DFT results

According to r2SCAN, Fe<sub>3</sub>CoAl<sub>4</sub> [P4/mmm, #123] has a total magnetic moment per atom of 0.00 Bohr magnetons per atom.

According to r2SCANh, Ba3V2O8 [R-3m] has a total magnetic moment per atom of 0.00 Bohr magnetons per atom.